At the PBEsol level, the (100) surface of Tl5Br4I [C2/m] (20.3 Å film) shows an ionization energy of 5.17 eV.
According to r²SCAN, the (001) surface of RbZnI3 [C2/m] (17.5 Å film) has an ionization energy of 6.08 eV.
According to HISS+SOC, a (010)-oriented surface of lithium barium zirconium sulfide Li₂Ba₂ZrS₅ [C2/m] (8.0 Å thin film) has an ionization energy of 5.80 eV.
At the PBEsol level, a (11-20)-oriented surface of AsGa₂In₂N₃ [R3m] (3.5 Å thin film) shows an ionization energy of 5.52 eV.
At the LDA level, a two-dimensional crystal of lead bismuth sulfide Pb₂Bi₂S₅ [P-3m1] (2 layers thick) shows an ionization energy of 6.28 eV.
At the MS0 level, a (100)-oriented surface of cesium aluminum telluride CsAlTe₂ [C2/c] (11.1 Å thin film) shows an ionization energy of 4.66 eV.
At the PBEsol level, a (11-20)-oriented surface of Ca₂F₂S [P-3m1] (9.7 Å thin film) shows an ionization energy of 4.63 eV.
According to r2SCAN+D4, a (100)-oriented surface of orthorhombic GaLuO₃ (8.3 Å thin film) has an ionization energy of 6.43 eV.